According to r2SCAN, a Zn atom (neighbours O at 1.89, 1.94 and 2.08 Å; H at 1.66 Å; nearest metal Zn at 2.98 Å; 1.66 Å from the defect) at an O vacancy holding one H (charge -1; as H on metal; the missing O was bonded to 1 In and 3 Zn; nearest metals Zn at 1.7 Å, Zn at 1.9 Å, Zn at 2.6 Å, In at 3.1 Å and Ga at 3.3 Å) in non-crystalline InGaZnO4 (remark: such values missed their lab check; a learned potential made the glass; metals trap two of the electrons, and in HSE06 such forms are almost never as stable as charge +1) has a C_Q(⁶⁷Zn) of 22.8 MHz and an electric field gradient asymmetry parameter of 0.50. At the HSE06 level, an O vacancy near the interface of amorphous ZrO2 on amorphous Al2O3 (0.1 Å into the amorphous Al2O3 from interface 1, at a site bonded to 1 Al + 2 Zr) (remark: one site in one model; the glass itself may hold the carrier; the defect moves or rebonds away from this site; this method missed its lab check) shows a (+1/-1) charge transition level above the VBM of amorphous ZrO2 of 4.91 eV, a trap level (+1/-1) below EC of a-ZrO2 of 0.15 eV, a (+1/-1) charge transition level above the VBM of amorphous Al2O3 of 4.96 eV and a trap level (+1/-1) below EC of a-Al2O3 of 0.48 eV. According to rev-vdW-DF2, an adlayer of Cp on Mo/N-terminated β-Mo2N(001) (cell cross-section 1.08 nm^2) (remark: not checked against measurements) has a ΔEf per adsorbate at 0.9 nm^-2 vs. CH4(g) and H2(g), mean of 3.85 eV, a ΔEf per adsorbate at 1.9 nm^-2 vs. CH4(g) and H2(g), mean of 3.85 eV, a ΔEf per adsorbate at 2.8 nm^-2 vs. CH4(g) and H2(g), mean of 4.09 eV, a ΔEf per adsorbate at 3.7 nm^-2 vs. CH4(g) and H2(g), mean of 4.30 eV and a ΔEf per adsorbate at 4.6 nm^-2 vs. CH4(g) and H2(g), mean of 4.86 eV. At the r2SCAN level, oxygen vacancy point defect in non-crystalline In2O3 (sample mean, EF at the conduction-band edge, referenced to ½O2) (remark: a learned potential made the glass; not checked against measurements) shows a formation energy at the most stable site in charge state +2 of 1.02 eV and a formation energy at the most stable site in charge state 0 of 2.41 eV. At the ωB97M-V without VV10//ωB97X-D3(BJ) level, gaseous GeCl(OH)3 (name: chlorotrihydroxygermane) (remark: not checked against measurements) shows a mean static electronic polarizability ⟨α⟩ of 8.19 Å^3. At the rev-vdW-DF2 level, Al(N(CH3)2)3F on Al-terminated Al3Ti(110) shows a nearest-neighbor distance from adsorbate Al to surface Al of 3.09 Å, a d_min(N–Al), adsorbate N to surface Al of 2.04 Å, a longest Al-N bond length in the adsorbate of 2.02 Å, a longest C-N bond length in the adsorbate of 1.50 Å and a length of the Al–F bond in the adsorbed state of 1.70 Å. According to harmonic transition-state theory on rev-vdW-DF2, the reaction CHC* → CH* + C* on Ru(0001) precovered with 3.9 CO per nm² (1.02 nm² cell) (remark: this method missed its lab check on clean surfaces' barriers) has a log10 of the rate constant of the forward reaction in s⁻¹ at 200 °C of 1.5, a log10 of the rate constant of the forward reaction in s⁻¹ at 300 °C of 3.5, a log10 of the rate constant of the forward reaction in s⁻¹ at 400 °C of 4.9 and a log10 of the site-normalized backward rate constant in s⁻¹ at unit coverages, 300 °C of 2.3. At the detailed balance with unit sticking on r2SCAN+rVV10//rev-vdW-DF2 level, Zn(C2H5)(dmap) adsorbed on Cu(111) (dmap: 1-dimethylamino-2-propoxide) (remark: the same calculation in rev-vdW-DF2 missed its lab check on binding energies) shows a log10 of the thermal desorption rate constant k_des in s⁻¹ at 200 °C of -2.7, a log10 of the thermal desorption rate constant k_des in s⁻¹ at 300 °C of 0.9 and a log10 of the thermal desorption rate constant k_des in s⁻¹ at 400 °C of 3.3. At the ωB97X-D3(BJ) level, an intermediate of the gas-phase ligand exchange Pt(MeCp)(CH3)3 + Al(CH3)3 → Pt(CH3)4 + Al(MeCp)(CH3)2 (singlet, with both the old and the new bonds) shows an Al-C internuclear distance for the bond formed in going from reactants to products of 2.06 Å and a Mayer bond order of the new Al–C bond made by the reaction of 1.09. At the ωB97M-V//ωB97X-D3(BJ) level, gaseous HfCpBr (name: bromo(cyclopentadienyl)hafnium) (remark: a ground state's spin is unsure; spin-contaminated) shows a proportion of Hf 5d character in the vertically ionised molecular orbital of 52 %, a proportion of Hf 6s character in the vertically ionised molecular orbital of 42 %, a contribution from outside the free atoms' occupied shells to the orbital emptied by vertical ionisation of 4 % and a r.m.s. radius of the orbital that loses an electron on vertical ionisation of 1.8 Å. At the one-shot HSE06 on r2SCAN+rVV10 orbitals and geometries level, a vacuum-separated ZrO2 (101) slab containing 5 cation planes and constructed from the tetragonal structure (space group P42/nmc) (orientation given for a 3.6 × 3.6 × 5.2 Å bulk cell, top and bottom each with 2 × (O exchanged for 2 F) per 45 Å²) (remark: not checked against measurements; the k-mesh can miss a band edge) shows an energy from the valence band maximum to the vacuum level (average of both surfaces) of 9.89 eV, an electron affinity averaged over both surfaces of 3.88 eV and a computed electronic band gap (counting any surface states) of 6.0 eV. At the HSE06 level, the point defect Se_O in alpha-quartz SiO2 (charge -1, spin 1/2, about C1 symmetry, nucleus: Se with 2 Si at 2.15 to 2.43 Å, part of the defect, 2.43 Å from the atom with the most spin) (remark: this charge is never the stable one; the isotropic part lacks core polarization; in a test radical the isotropic part was over 25% off the all-electron value) shows a principal ⁷⁷Se hyperfine coupling constant (smallest in magnitude) of 88.5 MHz, an intermediate-magnitude principal value of the ⁷⁷Se hyperfine tensor of 94.2 MHz and a selenium-77 hyperfine interaction tensor eigenvalue with the largest absolute value of 467 MHz. According to ωB97M-V/SMD//B3LYP-D4, low-k OSG hydrolysis in water with NH3 assisting (cluster Si(OSiH3)3-CH3, Si-C bond broken) (associative attack at 1 molar etchant, with 3 more water molecules included explicitly) (remark: this method missed its lab check) has a largest free energy barrier at 25 °C measured from the reactants or any preceding minimum of 169.9 kJ mol⁻¹, a base-10 logarithm of the per-bond Eyring rate in s⁻¹ at 25 °C and an etchant concentration of 1 mol L⁻¹ of -17.0 and a log k2 (Eyring, per bond, k2 in M⁻¹ s⁻¹, 25 °C, infinite dilution) of -17.0. According to r2SCAN+rVV10, the point defect N_i in zinc blende InSb [F-43m] (remark: the spin is unsure; a lower state may be missing) has a number of unpaired spins in charge state +1 of 0.0, a number of unpaired spins in charge state 0 of 1 and a μ_N in the PAW sphere at defect charge state q = 0 of 0.11 μB. At the r2SCAN level, the point defect Hf_Sc in Al3Sc intermetallic [Pm-3m] (rich limits from the elemental reference phases or the onset of spontaneous vacancy formation, neglecting secondary compound phases) (remark: not checked against measurements) shows a dissolution energy of Hf from bulk Hf (Al-rich) of -1.77 eV and a dissolution energy of Hf from bulk Hf (Sc-rich) of 0.20 eV. According to r2SCAN + spin-orbit coupling, weberite-type Ag2Te2O7 (r2SCAN-relaxed structure, a < c < b) (remark: its Fermi surface is small, so slight doping could change this greatly; it has a gap, or nearly one, in some functional, so may be no metal) has a ballistic-limit conductance per cross-sectional area, current crossing the (111) plane of 0.0246 ×10¹⁵ S/m². According to ωB97M(2)//PBE0-D3(BJ), the gas-phase reaction AuMe3(thf) → AuMe3 + THF (thf: tetrahydrofuran) (remark: this method missed its lab check) has a bond dissociation energy at 298 K (as an enthalpy) of 87.5 kJ mol⁻¹. According to r2SCAN+rVV10, rutile TiO2 with 1 Mg for Ti and 1 O vacancy in 8 formula units (lowest arrangement found, (110) film clamped to the lattice of RuO2, space group P1) (remark: not checked against measurements; for one orientation of the dopants) has a mean Mg–X distance (X = bonded atom) of 1.981 Å, a smallest nearest-neighbor distance around Mg of 1.927 Å, an effective coordination number of Mg of 4.8, a maximum magnesium offset with respect to its site in the ideal structure of 0.19 Å, a mean Ti–X distance (X = bonded atom) of 1.930 Å and a smallest nearest-neighbor distance around Ti of 1.763 Å. At the PBE0-D3(BJ)//ωB97X-D3(BJ) level, the gas-phase ion-pair formation e⁻ + InCl3(NMe3) → InCl3⁻ + NMe3⁺ + e⁻ (remark: not checked against measurements) shows an Eth (thermochemical, 0 K) of 6.64 eV. At the r2SCAN with semicore states level, an O atom (bonded to 3 Ga at 1.89 to 1.95 Å) in non-crystalline Ga2O3 (undefected host, quenched structure no. 2) (remark: such values missed their lab check; a learned potential made the glass) shows a C_Q(¹⁷O) of 5.64 MHz. At the RPBE level, Mg on Ir's site next to a vacancy of Ir in fcc Ir [Fm-3m] (in the lowest form on its migration path) (remark: the same calculation in PBEsol missed its lab check) shows a lowest eigenvalue of the elastic dipole tensor (positive for lattice expansion) of -10.0 eV, an intermediate eigenvalue of the elastic dipole tensor (positive for lattice expansion) of -7.8 eV and a maximum eigenvalue of the elastic dipole tensor Pij (positive = expansive) of -5.3 eV. At the r2SCAN level, Ca and Si co-doped wurtzite GaN (8.33% and 8.33% of cation sites, respectively) ((0001) film, equibiaxial strain -2%, one SQS realization, cell contents Ga40Ca4Si4N48) (remark: not checked against measurements) shows a c-axis longitudinal acoustic velocity with piezoelectric stiffening of 8.14 km/s. According to optB88-vdW//rev-vdW-DF2, SiH2OCH(CH3)2* dissociation to CH3CH(CH3)O* and SiH2* on the silicon-terminated (021) surface of C49-phase TiSi2 (a < c < b setting) (remark: the same calculation in rev-vdW-DF2 missed its lab check) has a forward activation barrier from the adsorbed reactant of 0.35 eV. According to CCSD(T)//PBE0-D3(BJ), the gas-phase reaction BHCl2 → BCl + HCl (remark: not checked against measurements) has a ΔHr(T = 298 K) of 331.1 kJ mol⁻¹.